{"formula": "Sr2CaZn3Sn4", "sg": "P-4m2", "xc": "DFT-PBEsol", "density of states within about 0.4 eV of the Fermi level [states/eV per atom]": 0.297}
{"formula": "Ba2TaRuO6", "sg": "P4/mmm", "case": "N replacing O (N_O) (next to 2 Ta), 1-in-24 replacement", "xc": "DFT-PBEsol", "remark": "doubtful", "substitution energy [eV]": 3.34}
{"formula": "(100)-oriented ScZrBi surface", "sg": "P4/nmm", "case": "t_film = 10.6 Å", "xc": "DFT (r2SCAN)", "surface energy [J/m²]": 1.25}
{"formula": "potassium trichloride (KCl3)", "sg": "P-1", "case": "I replacing Cl (I_Cl) (4-fold site), 1-in-24 replacement", "xc": "r2SCAN+D3(BJ)-ATM", "remark": "doubtful: it includes the strain energy of another functional's geometry", "substitution energy [eV]": -0.46}
{"formula": "Cu2RhSe4", "sg": "P2/m", "xc": "PET-OMat-S (machine-learned potential)", "shear modulus (Hill average) [GPa]": 29.58, "Young's modulus (Hill average) [GPa]": 77.91, "Poisson's ratio (Hill average)": 0.317, "longitudinal speed of sound in a polycrystal [km/s]": 4.078, "transverse speed of sound in a polycrystal [km/s]": 2.111, "elastic Debye temperature [K]": 261.3}
{"formula": "BaInP", "sg": "P4/nmm", "xc": "hybrid DFT (HSE06)", "density of states within about 0.4 eV of the Fermi level [states/eV per atom]": 0.192}
{"formula": "ScCoPdZn", "sg": "F-43m", "case": "Au replacing Pd (Au_Pd), 1-in-8 replacement", "xc": "DFT-PBEsol", "density of states within about 0.4 eV of the Fermi level [states/eV per atom]": 0.540, "spin polarisation near the Fermi level [%]": 1.40, "net spin moment of the cell [μB]": 0.516, "largest spin moment on one atom [μB]": 0.424}
{"formula": "FeCu4Pd4", "sg": "I4/mmm", "xc": "SevenNet-0 (machine-learned potential)", "elastic constant C44 [GPa]": 54.72, "highest zone-centre vibration of the computed cell [cm⁻¹]": 215.9, "Poisson's ratio (Hill average)": 0.382, "longitudinal speed of sound in a polycrystal [km/s]": 4.253, "transverse speed of sound in a polycrystal [km/s]": 1.861, "elastic Debye temperature [K]": 263.2}
{"formula": "MgVRu2", "sg": "P4/mmm", "case": "neutral Ru vacancy, 32-atom cell", "xc": "DFT-PBEsol", "density of states within about 0.4 eV of the Fermi level [states/eV per atom]": 0.736}
{"formula": "AuCu4In", "sg": "F-43m", "case": "Cd replacing In (Cd_In), 1-in-4 replacement", "xc": "vdW-DF3-opt1", "substitution energy [eV]": 0.07}
{"formula": "MoReS3Te", "sg": "Pm", "case": "sheet, 2 layers", "xc": "rVV10", "remark": "doubtful: the cells may differ in a second way, such as a distortion that only some of them made, so their differences needn't come from the stated change", "density of states within about 0.2 eV of the Fermi level [states/eV per atom]": 0.653}
{"formula": "Cd2HgZnTe4", "sg": "Amm2", "case": "Bi replacing Te (Bi_Te) (next to 2 Cd and 2 Hg), 1-in-16 replacement", "xc": "hybrid DFT (HSE06)", "remark": "doubtful", "computed widest gap near the Fermi level [eV]": 0.520}